| formula | space group | system | functional | result |
|---|---|---|---|---|
| Ge₇Si | P3m1, #156 | uniaxial strain ∥ [11-20]: -1.5% | r2SCAN0 | calculated direct band gap 1.585 eV |
| GaInN₂ | Cm, #8 | - | DFT (LDA) | orientationally averaged effective hole mass (harmonic average) 0.234 mₑ |